First-principles data

CuFe2TiO6 (space group P1) was studied in r²SCAN+U, where its heat of formation equals -1.94 eV/atom.